Computed values

| crystal | symmetry | system | method | remark | result |
|---|---|---|---|---|---|
| YSc2In3N6 | P4/mmm | Sr substituting for Y, 1 in 4 | PBEsol | doubtful | total spin moment m$_s$ of the cell 0.270 μ_B; maximum spin magnetic moment on a single atom 0.044 μ_B |
| ScTiVIr$_2$ | I$\bar{4}$m2 | - | PBEsol | doubtful: it relaxed to a cell whose proportions differ from the given one's by over 8% | average volume per atom 17 A^3/atom |
| Ba$_2$Ga$_7$Sn | C222 | gallium-site copper (CuGa) (site 3 of 5), on 1 of 21 sublattice sites | r²SCAN | - | a-axis lattice constant 6.546 Å; lattice parameter b 6.538 Å; unit-cell edge length c 10.85 Å; mean dopant-site bond length (CN = 4) 2.653 Å; per-atom volume change ΔV/V$_0$ -1.319 % |
| RbRuCl$_6$ | R$\bar{3}$m | chlorine-site fluorine (FCl), on 1 of 24 sublattice sites | r²SCAN | - | a-axis lattice constant 9.564 Å; unit-cell edge length c 8.413 Å; mean dopant–nearest-neighbour distance 1.913 Å; per-atom volume change ΔV/V$_0$ -0.651 % |
| ScZrAl | I4mm | - | HSE06 | - | computed E$_{gap}$ 0.0 eV |
| CaCo2Si2N | I4/mmm | (100) surface, 7.4 Å film | HSE06 | - | computed E$_{gap}$ 0.0 eV |
| germanium difluoride | P2$_1$2$_1$2$_1$ | germanium-site copper (CuGe), on 1 of 8 sublattice sites | DSH | - | computed HOMO-LUMO energy gap ΔE$_{HL}$ 6.579 eV; total spin moment m$_s$ of the cell 1 μ_B; maximum spin magnetic moment on a single atom 0.913 μ_B |
| Hf3Ir2Au3 | P-62m | neutral Hf-on-Ir antisite, 24-atom cell | r²SCAN | - | average displacement of first-nearest-neighbor atoms away from the defect site 0.047 Å; maximum host-atom displacement 0.456 Å |
| Sc4ZrTi3Co8 | Pm-3m | - | SevenNet-0 (machine-learned potential) | - | formation energy -0.4 eV per atom |
| MgScAu | P-62m | - | r²SCAN | - | density of electronic states g(E) within roughly 0.4 eV on either side of the Fermi level 0.767 states/eV per atom |
| (101)-oriented zirconium germanate surface | I4$_1$/a | slab thickness = 8.8 Å | HSE06 | - | computed E$_g$^dir 5.209 eV |
| TaNbRu$_4$Co$_2$ | Pmm2 | - | PBEsol | - | density of electronic states g(E) within roughly 0.4 eV on either side of the Fermi level 1.111 states/eV per atom |
| (11$\bar{2}$0)-oriented RuCoNi$_2$ surface | R$\bar{3}$m | slab thickness = 6.3 Å | r²SCAN | - | net spin moment 1.0 Bohr magnetons per atom |
| Zr3Au2Al | Fd-3m | - | AM05 | doubtful: it includes the strain energy of another functional's geometry | formation energy -0.5 eV per atom |
| ZrSnSSe3 | Pm | sheet, 1 layer | r²SCAN | doubtful | ionization energy 6.3 eV |
| Zr2NiGe2 | C2/m | (010) surface, 7.9 Å film | LDA | - | E$_{vac}$ − E$_F$ 4.3 eV |